HCO adsorbed on Mo(321) precovered with 5.4 I per nm², 1.11 nm² cell
functional: rev-vdW-DF2
shortest C–Mo bond length between adsorbate and surface: 2.14 Å
shortest O–Mo bond length between adsorbate and surface: 2.08 Å
C–H bond length in the adsorbate: 1.10 Å
C–O bond length in the adsorbate: 1.43 Å